Simulation summary

crystal & space group & case & method & remark & result \\
\hline
Te₄O₉ & R3̄, No. 148 & Bi atom occupying a Te lattice site (Bi_Te) (6-fold site), on 1 of 8 sublattice sites & DFT (LDA) & doubtful & total spin magnetic moment of the cell 0.301 Bohr magnetons; maximum atom-resolved spin moment 0.014 Bohr magnetons \\
(110) WIr₃Co₂ surface & C2/m, No. 12 & 10.1 Å thick & SevenNet-l3i5 (machine-learned potential) & - & surface energy per unit area 3.05 J m-2 \\
CoPdSi₄ & R3̄m, No. 166 & neutral Si on the Co site (Si_Co), calculated in a cell of 24 atoms & OFR2 & - & density of electronic states g(E) within roughly 0.4 eV on either side of the Fermi level 0.289 states/eV per atom \\
4H-silver iodide & P6₃mc, No. 186 & 2D sheet, 1 ML & DFT (r2SCAN) & - & VBM depth below vacuum 5.96 eV \\